Simulation summary

formula	symmetry	theory	average volume per atom [Å³ per atom]
SrLiAuGeS2Se2	P1	hybrid DFT (HSE06)	24